First-principles data

Calculations on the boron-gallium pair (B(Ga)–Ga(i)) in hexagonal GaN (net charge 0, electron spin 1/2, roughly Cs local symmetry) with r²SCAN on HSE06 geometries yield a net spin on all the B atoms of 0.20 electrons, a net spin on all the Ga atoms of 0.27 electrons and a net spin on all the N atoms of 0.53 electrons.
Calculations on the carbon-carbon pair (C(B)–C(B)) in hexagonal BN (experimental lattice parameters, charge state +1, S = 1/2, approximately C_2v symmetry) with DD-PBE0 on HSE06 geometries yield a net spin on all the B atoms of 0.18 electrons, a net spin on all the C atoms of 0.66 electrons and a net spin on all the N atoms of 0.17 electrons.